{"formula": "hexagonal ordered Si0.5Ge0.5(11-20) surface", "sg": "P-6m2", "case": "9.8 Å slab, dangling bonds saturated with H", "xc": "r2SCAN", "nucleus-to-nucleus film thickness excluding hydrogen atoms [Å]": 7.772, "minimum pair distance r_min (H atoms omitted) [Å]": 2.354}
{"formula": "R8 Ge(10-10) surface", "case": "3.6 Å slab, dangling bonds saturated with H", "xc": "PBE", "nucleus-to-nucleus film thickness excluding hydrogen atoms [Å]": 4.575, "minimum pair distance r_min (H atoms omitted) [Å]": 2.428}